Calculated properties

According to HSE06, the (Si_As + V_Ga) complex in zinc-blende GaAs (F-43m, No. 216) (net spin 0 μB at charge 0 and 1 μB at charge -1) (remark: it has rearranged away from the named sites; the same atoms are lower as another defect; one charge is never the lowest (negative U)) has a generalized coordinate change ΔQ, charge states 0/-1 of 12.18 amu^½ Å and a largest shift in atomic position between the relaxed 0 and -1 charge states of 1.66 Å.
According to HSE06, an O vacancy near the interface of ZrO2/SiO2 on the (001) surface of Si (0.8 Å into the amorphous SiO2 from interface 3, the second interface of SiO2 with ZrO2, at a site bonded to 1 Si + 2 Zr) (remark: one site in one model; a nearby site is lower; a lower state of another sort isn't counted; not converged with the cell's size; this method missed its lab check; includes rebonding) has an offset ΔQ of the potential energy minima in the configuration coordinate diagram, +2/0 of 10.7 amu^½ Å.
At the r²SCAN level, a vacancy of Si next to interstitial H in α-quartz SiO2 (P3221) (net spin 1 μB at charge -2 and 0 μB at charge -3, in a metastable form at charge -3) (remark: one charge is never the lowest (negative U); an unsure charge correction) shows a generalized coordinate change ΔQ, charge states -2/-3 of 12.61 amu^½ Å and a largest shift in atomic position between the relaxed -2 and -3 charge states of 1.22 Å.
At the HSE06 level, N replacing O near the interface of an amorphous HfO2 layer on amorphous InGa3Zn2O8 (0.6 Å into the amorphous InGa3Zn2O8 from interface 1, at a site bonded to 1 Ga + 1 Hf + 1 Zn) (remark: one site in one model; one charge is only metastable; the glass itself may hold the carrier; includes a wider rearrangement of the stack; not converged with the cell's size; this method missed its lab check; includes rebonding) shows an offset ΔQ of the potential energy minima in the configuration coordinate diagram, +1/0 of 23.2 amu^½ Å.
At the r²SCAN level, Ca on Al's site next to a vacancy of Al in wurtzite AlN (P63mc) (net spin 0 μB at charge 0 and 1 μB at charge -1) (remark: the spin is unsure) shows a generalized coordinate change ΔQ, charge states 0/-1 of 1.58 amu^½ Å and a largest shift in atomic position between the relaxed 0 and -1 charge states of 0.14 Å.
According to HSE06, interstitial oxygen near the interface between amorphous HfO2 and the underlying amorphous In2O3 (0.3 Å into the amorphous HfO2 from interface 2, bonded to 1 Hf + 2 O at charge +2, bonded to 3 Hf at charge -2) (remark: one site in one model; a metastable level; this method missed its lab check; includes rebonding) has an offset ΔQ of the potential energy minima in the configuration coordinate diagram, +2/+1 of 12.7 amu^½ Å.
At the HSE06 level, O_i near the interfaces of the HfO2/SiO2/Si(110) stack (1.1 Å into the amorphous HfO2 from interface 3, the second interface of SiO2 with HfO2, bonded to 3 Hf + 1 O at charge 0, bonded to 2 Hf at charge -2) (remark: one site in one model; one charge is only metastable; its depth differs with its charge; this method missed its lab check; includes rebonding) shows an offset ΔQ of the potential energy minima in the configuration coordinate diagram, 0/-2 of 16.6 amu^½ Å.
According to HSE06, the (S_O + V_O) complex in monoclinic Ga2O3 (on the O site with 3 Ga neighbours at a mean 1.91 Å and the O site with 4 Ga neighbours at a mean 2.01 Å, net spin 1 μB at charge +3 and 0 μB at charge +2) (remark: one charge is never the lowest (negative U); the same atoms are lower as another defect; the pair isn't bound at some charges) has a generalized coordinate change ΔQ, charge states +3/+2 of 2.73 amu^½ Å and a largest shift in atomic position between the relaxed +3 and +2 charge states of 0.30 Å.
According to HISS, the Al_As defect in zinc-blende AlAs (net spin 0 μB at charge +4 and 1 μB at charge +3) (remark: one charge is never the lowest (negative U)) has a generalized coordinate change ΔQ, charge states +4/+3 of 3.78 amu^½ Å and a largest shift in atomic position between the relaxed +4 and +3 charge states of 0.49 Å.
According to r²SCAN, Os on Cd's site in zinc-blende CdTe (F-43m) (net spin 0 μB at charge +2 and 1 μB at charge +1) has a generalized coordinate change ΔQ, charge states +2/+1 of 4.96 amu^½ Å and a largest shift in atomic position between the relaxed +2 and +1 charge states of 0.16 Å.
At the HSE06 level, the F_O defect in HfSiO4 (I41/amd, No. 141) (net spin 0 μB at charge +1 and 1 μB at charge 0) (remark: one charge is never the lowest (negative U)) shows a generalized coordinate change ΔQ, charge states +1/0 of 4.91 amu^½ Å and a largest shift in atomic position between the relaxed +1 and 0 charge states of 0.71 Å.
According to DD-r²SCAN, the Y_Si defect in 4H-SiC (on the quasi-cubic site of Si, net spin 1 μB at charge 0 and 0 μB at charge -1) has a generalized coordinate change ΔQ, charge states 0/-1 of 1.60 amu^½ Å and a largest shift in atomic position between the relaxed 0 and -1 charge states of 0.15 Å.